Simulation summary

[r²SCAN] monoclinic thallium copper chromium selenide (Tl₂Cu₂CrSe₄) in C2/m, No. 12: plasma frequency ωp = 2.07 eV, rms electron group velocity at EF = 3.18 ×10⁵ m/s, interconnect figure of merit ρλ = 38.7 ×10⁻¹⁶ Ω m², smallest intraband plasma frequency = 1.52 eV, maximum plasma energy ħω_p = 2.72 eV, resistivity–mean free path product along the best axis = 22.9 ×10⁻¹⁶ Ω m²
[r²SCAN] tetragonal intermetallic Fe₃Ni₁₂Al in P4/mmm, No. 123: plasma frequency ωp = 5.07 eV, rms electron group velocity at EF = 4.57 ×10⁵ m/s, interconnect figure of merit ρλ = 11.2 ×10⁻¹⁶ Ω m², smallest intraband plasma frequency = 4.69 eV, maximum plasma energy ħω_p = 5.26 eV, resistivity–mean free path product along the best axis = 10.3 ×10⁻¹⁶ Ω m²
[r²SCAN] cubic intermetallic FeRh₂Zn in Fm3̄m, No. 225: plasma frequency ωp = 5.10 eV, rms electron group velocity at EF = 5.90 ×10⁵ m/s, interconnect figure of merit ρλ = 13.5 ×10⁻¹⁶ Ω m², spin polarization of the current = 60 %
[r²SCAN] tetragonal intermetallic YScZn in I4mm, No. 107: plasma frequency ωp = 2.42 eV, rms electron group velocity at EF = 2.48 ×10⁵ m/s, interconnect figure of merit ρλ = 22.3 ×10⁻¹⁶ Ω m², smallest intraband plasma frequency = 2.01 eV, maximum plasma energy ħω_p = 2.59 eV, resistivity–mean free path product along the best axis = 19.9 ×10⁻¹⁶ Ω m²
[r²SCAN] BaMg2RhGa in P4/mmm: plasma frequency ωp = 3.22 eV, rms electron group velocity at EF = 5.20 ×10⁵ m/s, interconnect figure of merit ρλ = 27.4 ×10⁻¹⁶ Ω m², smallest intraband plasma frequency = 2.83 eV, maximum plasma energy ħω_p = 3.89 eV, resistivity–mean free path product along the best axis = 17.8 ×10⁻¹⁶ Ω m²
[r²SCAN] Ti6PdPt in Pm-3: plasma frequency ωp = 3.09 eV, rms electron group velocity at EF = 2.70 ×10⁵ m/s, interconnect figure of merit ρλ = 14.8 ×10⁻¹⁶ Ω m², spin polarization of the current = 17 %
[r²SCAN] orthorhombic intermetallic MgTi₅Pd₆ in Immm, No. 71: plasma frequency ωp = 2.74 eV, rms electron group velocity at EF = 2.46 ×10⁵ m/s, interconnect figure of merit ρλ = 18.7 ×10⁻¹⁶ Ω m², smallest intraband plasma frequency = 2.27 eV, maximum plasma energy ħω_p = 2.97 eV, resistivity–mean free path product along the best axis = 15.5 ×10⁻¹⁶ Ω m²
[r²SCAN] cubic intermetallic HfRhPdGa in F4̄3m, No. 216: plasma frequency ωp = 4.76 eV, rms electron group velocity at EF = 4.82 ×10⁵ m/s, interconnect figure of merit ρλ = 11.0 ×10⁻¹⁶ Ω m²
[r²SCAN] orthorhombic yttrium nickel boride (Y₃NiB₇) in Cmcm, No. 63: plasma frequency ωp = 2.58 eV, rms electron group velocity at EF = 2.97 ×10⁵ m/s, interconnect figure of merit ρλ = 23.3 ×10⁻¹⁶ Ω m², smallest intraband plasma frequency = 1.81 eV, maximum plasma energy ħω_p = 3.49 eV, resistivity–mean free path product along the best axis = 13.6 ×10⁻¹⁶ Ω m²
[r²SCAN] monoclinic GeHf₄P₇ in Pm, No. 6: plasma frequency ωp = 2.72 eV, rms electron group velocity at EF = 5.55 ×10⁵ m/s, interconnect figure of merit ρλ = 39.4 ×10⁻¹⁶ Ω m², smallest intraband plasma frequency = 0.94 eV, maximum plasma energy ħω_p = 3.70 eV, resistivity–mean free path product along the best axis = 22.5 ×10⁻¹⁶ Ω m²
[r²SCAN] tetragonal intermetallic Nb₁₄MoSn in P4/mmm, No. 123: plasma frequency ωp = 5.10 eV, rms electron group velocity at EF = 3.92 ×10⁵ m/s, interconnect figure of merit ρλ = 8.07 ×10⁻¹⁶ Ω m², smallest intraband plasma frequency = 5.05 eV, maximum plasma energy ħω_p = 5.19 eV, resistivity–mean free path product along the best axis = 7.54 ×10⁻¹⁶ Ω m²
[r²SCAN] rhombohedral intermetallic Sc₃Ni₄Zn in R3̄m, No. 166: plasma frequency ωp = 5.18 eV, rms electron group velocity at EF = 4.75 ×10⁵ m/s, interconnect figure of merit ρλ = 9.13 ×10⁻¹⁶ Ω m², smallest intraband plasma frequency = 5.10 eV, maximum plasma energy ħω_p = 5.33 eV, resistivity–mean free path product along the best axis = 8.81 ×10⁻¹⁶ Ω m²